DFT results

Crystal & Space group & Method & Remark & ΔH$_{mix}$ relative to Zr$_2$I$_5$Br (Amm2) and Ti$_2$I$_5$Br (Amm2) [meV atom⁻¹] \\
\hline
ZrTiI5Br & Cm & PET-OMat-S (machine-learned potential) & doubtful: it includes the strain energy of another functional's geometry & -14.69 \\